low-cristobalite SiO2(101) with 4.9 single silanol groups per square nanometre, reaction O-TaCl4* + AlHMe2 → O-TaHCl3* + AlMe2Cl (ligand swap with a co-reactant; following O-H* + TaCl5 → O-TaCl4* + HCl; the grafted Ta is bonded to one O and one OH of the surface), cell cross-section 1.63 nm² parallel to the surface
functional: r2SCAN+rVV10
remark: the saddle may be that of another motion
change in activation energy on including ZPE, with the adsorbed state as the initial state: -0.02 eV
ΔE_ZPE of the TS with respect to the separated reactants: 0.07 eV